Computed values

NH2/NH-terminated β-Si3N4(0001) (6.0 and 6.0 nm⁻², respectively), reaction N-H* + TiCp(NMe2)3 → N-Ti(C5H5)(NMe2)2* + HNMe2 (first ligand exchange), 1.50 nm² supercell / HSE06-D3(BJ)//r²SCAN+rVV10 / lowest unoccupied orbital energy of the slab on the vacuum scale after the step, once any gaseous product has left: -1.29 eV
I on IrSi(011) (b < a < c), Si-terminated and precovered with 5.1 F adatoms/nm², surface cell area 1.57 nm² / optB88-vdW//rev-vdW-DF2 (remark: the same calculation in rev-vdW-DF2 missed its lab check on clean surfaces) / adsorption energy, with more negative values meaning stronger binding: -2.44 eV / ΔE_ads relative to the clean surface (positive = weaker adsorption): 0.12 eV
non-crystalline SiO2 with 2.1 O–Si(CH3)3 and 2.1 OH per nm², recoil ejection of Si(OH)2 from the surface, T = 0 K, supercell area 1.45 nm², outward normal recoil of the whole Si(OH)2 species, with its Si atom 4.83 Å deeper than the topmost atom and 2 Si–O bonds to the surface / r²SCAN molecular dynamics (remark: not checked against measurements; may be off, as the trajectory didn't conserve energy well; it passes close to another atom; a learned potential made the glass; the threshold for a recoil of one of its atoms alone could be quite different) / Eth for ejection of Si as SiO(OH)2: 17.0 eV
diamond cubic Si (Fd-3m), C on Si's site next to interstitial N, net spin 1 μB at charge 0 and 0 μB at charge -1 / DFT-HSE06 / mass-weighted displacement ΔQ between charge states 0 and -1: 1.26 amu^½ Å / largest shift in atomic position between the relaxed 0 and -1 charge states: 0.18 Å
β-Ga2O3 (C2/m), In substitutional on Ga next to a Ti substitutional on Ga, charge +1, on the Ga site with 6 O at 1.94 to 2.07 Å, atom: In with 6 O at 2.06 to 2.22 Å, part of the defect / HSE06 ΔSCF on r²SCAN geometries (remark: such values missed their lab check, which had only other elements) / In 3d core-level shift with respect to In_Ga in the 0 charge state: 0.52 eV
interstitial H in amorphous Ga-Zn oxide (Ga:Zn = 2:1), 168-atom sample no. 8 / HSE06 + transition-state theory with r²SCAN prefactors (remark: a learned potential made the glass; the activation energy is too high, to judge by measurements) / log₁₀(D / cm² s⁻¹) at 300 °C for EF = E_CBM, including trapping at q = -1: -12.1 / log₁₀(D / cm² s⁻¹) at 400 °C for EF = E_CBM, including trapping at q = -1: -10.6
solid Os(C7H10)(C6H6) (C7H10 has SMILES CC1=CCCC=C1), molecular crystal, space group P212121, Z = 4 per primitive cell, hypothetical packing taken from the Ru analogue / rev-vdW-DF2 (remark: this method missed its lab check on differences between like compounds; this functional's sublimation energies depend on the pseudopotentials) / latent heat of sublimation at 298 K: 96.7 kJ mol⁻¹
SiC (P63mc), In on Si's site at the Si core of the basal 90° Shockley partial, 4H polytype, Burgers vector 1/3⟨1-100⟩, line along ⟨11-20⟩, glide plane (0001), core structure: glide set, with the double-period reconstruction, one defect per 12.3 Å of line / dielectric-dependent r²SCAN hybrid on r²SCAN geometries (remark: the same calculation in r2SCAN missed its lab check in Si) / binding energy to the dislocation in charge state -1 (positive = attractive): 1.25 eV
w-AlN, Zn substitutional on Al next to a Zn substitutional on Al, charge +1, spin 3/2, about Cs symmetry, nucleus: Al with 4 N at 1.87 to 1.91 Å, 1.91 Å from the atom with the most spin, mean of 2 alike, the lower in isotropic coupling's size of 2 such / r²SCAN on HSE06 geometries / quadrupole coupling constant CQ(²⁷Al): 4.33 MHz / spin density integrated over the atom's Voronoi cell: -0.003 electrons
HfZrO4 (hafnium zirconium oxide) (Pc), Mg substitutional on Hf next to a W substitutional on Hf, ordered alloy, lowest-energy configuration for each charge state / DD-r²SCAN (remark: the supercell may bias an open shell's anisotropy; not checked against measurements) / gradient of formation energy against tensile biaxial strain, (001) plane, charge -2, p-type limit (EF at VBM): 27 meV/% / rate of change of formation energy with axial tensile strain, stress applied along [100] only, charge -2, electron chemical potential at the valence band maximum: 56 meV/%
water attack on cluster-modeled SiO2 (Si(OSiH3)F2-OSiH3) with Si-O bond rupture in aqueous solution, neat H₂O, associative path, 4 added explicit H₂O / ωB97M-V/SMD//B3LYP-D4 (remark: this method missed its lab check) / relative Gibbs energy of intermediate 3 (adduct, 25 °C, separated reactants = 0): 44.5 kJ mol⁻¹ / ΔG(TS4) vs. separated reactants (Si–O cleavage, 25 °C): 45.3 kJ mol⁻¹ / G(product complex) − G(separated reactants) at 25 °C: 33.8 kJ mol⁻¹
amorphous oxide of Ga and Zn in the atomic ratio 5:1, O atom (bonded to 3 Ga; 2.72 Å from the defect) at interstitial H (charge -1; as a hydroxyl; nearest metals Ga at 2.4 Å, Ga at 2.5 Å, Ga at 2.5 Å, Ga at 2.7 Å and Ga at 2.9 Å) / LAK on r²SCAN geometries (remark: such values missed their lab check; a learned potential made the glass; metals trap two of the electrons; includes a lasting rearrangement of the glass) / C_Q(¹⁷O): 5.24 MHz
amorphous oxide of In and Ga in the atomic ratio 3:1, O atom (bonded to 3 In and 1 Ga; 3.40 Å from the defect) at interstitial H (charge +1; as a hydroxyl; nearest metals In at 2.7 Å, In at 2.7 Å, In at 2.8 Å, Ga at 3.1 Å and In at 3.5 Å) / DFT-r2SCAN (remark: not checked against measurements; a learned potential made the glass; without the cell's charged background, about 0.2 eV higher per unit of positive charge; with the core hole its sign may differ) / initial-state O 1s core-level binding energy shift relative to the O average in the defect-free film: 0.11 eV / initial-state O 1s core-level binding energy shift relative to the same atom in the defect-free structure: 0.06 eV
antipolar orthorhombic Pbca Hf0.5Zr0.5O2 with cation fractions of 12.5% lanthanum and 6.25% tungsten, fully relaxed Hf13Zr13La4W2O64 supercell, one special quasi-random structure / DFT (LDA) (remark: not checked against measurements) / shortest edge length of the pseudo-cubic unit cell: 5.048 Å / intermediate pseudocubic lattice parameter: 5.089 Å / longest edge of the pseudocubic cell: 5.246 Å
bare GaAs(110), C atom (bonded to 3 H and Si; one of 2 alike) of intact adsorbed SiMe2(NMe2)2, coverage 0.74 per nm² / PBEsol ΔSCF on r²SCAN+rVV10 geometries (remark: its lab check passed, but had no case like this) / C 1s BE (vs. E_vac of the adsorbate-free surface, one-point calibration to experiment): 289.57 eV
Ga substituted for one Ta atom 0.9 Å beneath the N-terminated (10-11) surface of ε-TaN / rev-vdW-DF2 (remark: this method missed its lab check on pure metals; metastable, as a structure with a displaced host atom lies lower) / ΔE_sub (Ga from GaH3(g) − 3/2 H2(g), Ta to Ta(s)): 0.88 eV / ΔE_seg (this site minus the equivalent site at 3.3 Å depth): -1.02 eV
amorphous oxide of In and Zn in the atomic ratio 5:1, O atom (neighbours In at 2.04 Å (which has 5 O), In at 2.12 Å (5 O), In at 2.27 Å (6 O), Zn at 2.35 Å (5 O); 2.58 Å from the defect) at an O vacancy (charge +2; the missing O was bonded to 3 In and 1 Zn; nearest metals Zn at 2.1 Å, In at 2.4 Å, In at 2.5 Å, In at 2.6 Å and In at 3.1 Å) / LAK with a full core hole on r²SCAN geometries (remark: such values missed their lab check; a learned potential made the glass) / O K-edge absorption onset shift relative to the same atom without the defect: -0.33 eV / change in oxygen K-edge X-ray absorption centroid energy from that of the same atom without the defect: -0.22 eV
Cu (Fm-3m), Ni-B pair (Ni on Cu's site and interstitial B), separated by 4.03 Å, 1 host atom adjacent to both, 6 Cu around B, 108-site supercell / DFT-r2SCAN / local magnetic moment on Ni: 0.00 Bohr magnetons / local magnetic moment on B: 0.00 Bohr magnetons
anatase TiO2, Zn substitutional on Ti, M_tot = 1 μ_B at q = +1, M_tot = 0 μ_B at q = 0 / HISS (remark: the same atoms are lower as another defect; the host also self-traps holes; such values missed their lab check) / E_opt (vertical), hole photoionization to the valence band from charge +1: 3.21 eV
reaction Al(N(CH3)2)2Cl* → Al(N(CH3)2)Cl* + N(CH3)2* on Al/Cu-terminated η2-CuAl(001) (axes b < c < a) / optB88-vdW//rev-vdW-DF2 (remark: the same calculation in rev-vdW-DF2 missed its lab check; the barrier may be too low, as DFT didn't follow the whole path) / activation energy (Ea) relative to the adsorbed reactant state: 1.15 eV / apparent activation energy relative to the gas-phase reactant: -2.25 eV
Ti2N (P42/mnm), interstitial P, most stable site, P takes a site of N and pushes that atom out, P next to 6 Ti, host N displaced off the lattice sites, P taken from P2 gas / r²SCAN+rVV10 on rescaled r²SCAN geometries (remark: not checked against measurements; the lowest interstitial has a host atom off its site, which may take a high barrier to reach; in the undisturbed crystal it would dissolve less, bind to vacancies more strongly and perhaps move faster) / E_sol (no ZPE): -0.52 eV / impurity solution energy after r2SCAN zero-point correction: -0.46 eV
clean (0001) face of Al2O3 in the alpha phase, C atom (bonded to N and 3 C) of intact adsorbed Ta(NtBu)(NEt2)3, surface coverage 0.73 nm⁻² / r²SCAN ΔSCF on r²SCAN+rVV10 geometries (remark: not checked against measurements; partly dissociated, with a bond stretched by over 18%) / core-level C 1s binding-energy shift (relative to C bonded to N and 3 C in gaseous Ta(NtBu)(NEt2)3): 0.68 eV / initial-state part of the C 1s shift (relative to C bonded to N and 3 C in gaseous Ta(NtBu)(NEt2)3): 1.45 eV / final-state (screening) part of the C 1s shift (relative to C bonded to N and 3 C in gaseous Ta(NtBu)(NEt2)3): -0.77 eV
H2 adsorbed on Ru(10-15) precovered with 2.4 Me-amd per nm², 1.69 nm² cell, Me-amd: N,N'-dimethylacetamidinate / rev-vdW-DF2 (remark: this method missed its lab check on clean surfaces; an adsorbed state may be short-lived; it may split as it lands; the clean surface's cell may differ in width) / ΔE_ads relative to the clean surface (positive = weaker adsorption): 0.17 eV
N_O defect near the interface between amorphous Al2O3 and the amorphous InGaZnO4 beneath it, 2.5 Å into the a-InGaZnO4 from interface 1 / DFT-HSE06 (remark: one site in one model; a metastable level; this method missed its lab check) / 0/-1 trap level above the valence band edge of amorphous InGaZnO4: 1.51 eV
cubic SrTiO3 (Pm-3m), Pt substitutional on Ti / DFT-r2SCAN (remark: this charge state isn't settled) / net atomic charge of Pt from Bader analysis, defect charge state +4: 2.03 e / net atomic charge of Pt from Bader analysis, defect charge state +2: 1.94 e / net atomic charge of Pt from Bader analysis, defect charge state +1: 1.86 e / net atomic charge of Pt from Bader analysis, defect charge state 0: 1.68 e / net atomic charge of Pt from Bader analysis, defect charge state -2: 1.21 e
reactant-side complex (gas-phase ligand exchange, Mo(CH2CHCH2)4 + AlCl3 → Mo(CH2CHCH2)3Cl + Al(CH2CHCH2)Cl2), total electron spin 0 / r²SCAN-D4//ωB97X-D3(BJ) (remark: not checked against measurements) / enthalpy change from the free reactants at 298 K: -77.4 kJ mol⁻¹
one O2 molecule on free-standing graphene with a divacancy whose 4 rim atoms are replaced by O, chemisorbed / r²SCAN+rVV10 (remark: one such state, which may not be the lowest) / maximum atomic displacement in the sheet: 0.50 Å / magnetic moment from the integrated net spin density: 0.00 Bohr magnetons
O/ZrN(100) with 19.1 O atoms nm⁻² adsorbed on the originally clean surface, reaction H2O(g) → O(surface) + H2(g), 0.84 nm² surface cell / r²SCAN+rVV10 (remark: not checked against measurements; a rebuilt layer, which a real surface needn't reach; the slab may be too thin) / mean reaction energy between zero coverage and this coverage: -1.22 eV
hydroxylated monoclinic HfO2(001), with 7.6 bridging OH per nm², band of the O-H stretch of hydrogen-bonded OH bonded to two Hf (the 3rd highest in wavenumber of 3 such; one mode per cell) at the reacting site before the step O-H* + (O)2HfCl2* → (O)3HfCl* + HCl (earlier: HfCl4 binds at O-H and loses Cl as HCl, then the grafted group loses Cl as HCl to another O-H; one surface proton had also moved), 1.1 nm² cell / rev-vdW-DF2 (remark: such values missed their lab check in r2SCAN+rVV10) / wave number (harmonic): 2865 1/cm
exchange reaction AlH(CH3)2(g) + GeH4(g) → AlH2(CH3)(g) + GeH3CH3(g) / PW6B95-D3(BJ)//ωB97X-D3(BJ) (remark: not checked against measurements) / singlet TS enthalpy relative to isolated reactants (T = 298 K): 102.7 kJ mol⁻¹
bilayer of H-MoSTe (Te-Mo-S from the bottom) on H-MoSTe (S-Mo-Te from the bottom) in AbA AcA stacking, anion positions in capital letters, lowest atomic plane first / optB86b-vdW (remark: not checked against measurements; sensitive to the choice of valence shells) / total energy minus that of the AbA BaB stacking sequence: 84.19 meV per unit cell / interlayer distance between facing atomic planes: 4.143 Å
WSi2 (tungsten silicide) (I4/mmm), Si on W's site at the stacking fault on (110), R = 1/4[1-11] / DFT-r2SCAN / Q_Bader(Si), far from the fault: 0.03 e / relaxation volume at a bulk-like site far from the fault plane: 3.4 Å^3